Computed values

## Be3Cd4Si3O12S [P-43n, cubic]
r²SCAN results
mean on site force constant (Cd): 140 N/m
mean on site force constant (Be): 254 N/m
mean on site force constant (Si): 745 N/m
mean on site force constant (O): 325 N/m
mean on site force constant (S): 136 N/m

## Sr2NiB2O6 [C2/m, monoclinic]
r2SCAN+U results
vibrational free energy (50 K): 86 meV/atom
vibrational free energy (100 K): 85 meV/atom
vibrational free energy (200 K): 76 meV/atom
vibrational free energy (298 K): 61 meV/atom
vibrational free energy (600 K): -20 meV/atom
vibrational free energy (1000 K): -178 meV/atom

## FeSr2H6 [Fm-3m, cubic]
r²SCAN results
energy above hull: 0.0 meV/atom
cohesive energy: 3.05 eV/atom
density: 3.88 g/cm³

## SrMnP2O7 [P21/c], at 600 K
r2SCAN+U results
lattice thermal conductivity within one 100 nm grain (a): 1.3 W/(m K)
lattice thermal conductivity within one 100 nm grain (b): 1.4 W/(m K)
lattice thermal conductivity within one 100 nm grain (c): 1.0 W/(m K)